Simulation summary

At the DFT (r2SCAN) level, cubic BN (F-43m) with O on 1.56% of the N sites (1.3×10²¹ cm⁻³) (periodic array of neutral dopants, at the undoped r2SCAN lattice) (remark: the same calculation in HSE06 missed its lab check) shows a relative SOC correction to m_opt for the undoped host with rigid bands at the same electron concentration n of 0.0 %. At the DFT (r2SCAN) level, AlP (space group F-43m) doped with S to 1.5×10²¹ cm⁻³ (6.25% substitution of P) (neutral dopants in a periodic supercell, undoped r2SCAN lattice parameters) (remark: the same calculation in HSE06 missed its lab check) shows a relative SOC correction to m_opt for the undoped host with rigid bands at the same electron concentration n of 0.0 %. At the r2SCAN on r2SCAN+rVV10 geometries level, N-doped HfS2 (P3̅m1), 5.56% N_S, 1.7×10²¹ cm⁻³ (charge-neutral periodic doped supercell of the layered bulk, at the pristine r2SCAN+rVV10 lattice parameters) (remark: the same calculation in HSE06 missed its lab check) shows a spin-orbit-induced change in the Drude effective mass of the dopant-free host with the same number of holes in rigid bands of 7 %. At the r2SCAN on r2SCAN+rVV10 geometries level, 2H-MoSe2 (P63/mmc) with Br on 1% of the Se sites (3.2×10²⁰ cm⁻³) (bulk layered crystal, periodic array of neutral dopants, at the undoped r2SCAN+rVV10 lattice) (remark: the same calculation in HSE06 missed its lab check) shows a relative SOC correction to m_opt for the undoped host with rigid bands at the same electron concentration n of 0.0 %. At the DFT (r2SCAN) level, Be-doped GaP (F-43m, 7.7×10²⁰ cm⁻³, 3.12% of Ga sites substituted) (neutral dopants in a periodic supercell, undoped r2SCAN lattice parameters) (remark: the same calculation in HSE06 missed its lab check) shows a spin-orbit-induced change in the Drude effective mass of the dopant-free host with the same number of holes in rigid bands of 5 %. According to DFT (r2SCAN), BP (space group F-43m) doped with Ge to 2.7×10²¹ cm⁻³ (6.25% substitution of P) (neutral dopants in a periodic supercell, undoped r2SCAN lattice parameters) (remark: the same calculation in HSE06 missed its lab check) has a spin-orbit-induced change in the Drude effective mass of the dopant-free host with the same number of holes in rigid bands of 1 %. At the DFT (r2SCAN) level, Sb-doped MgZnO2 (Pmc2₁) with 3.12% of the Zn sites replaced by Sb (6.6×10²⁰ cm⁻³) (ordered alloy, periodic array of neutral dopants, at the undoped r2SCAN lattice, site symmetry m) (remark: the same calculation in HSE06 missed its lab check; another form is close in energy, and other methods may prefer it) shows a relative SOC correction to m_opt for the undoped host with rigid bands at the same electron concentration n of 0.0 %. According to DFT (r2SCAN), Hf_Zn-doped Zn2SnO4 (P4122) at 3.12% Zn-site occupancy, 7.7×10²⁰ cm⁻³ (neutral dopants in a periodic supercell, site with 6 O neighbours, lattice fixed at the undoped host's r2SCAN values) (remark: the same calculation in HSE06 missed its lab check) has a relative SOC correction to m_opt for the undoped host with rigid bands at the same electron concentration n of 0.0 %.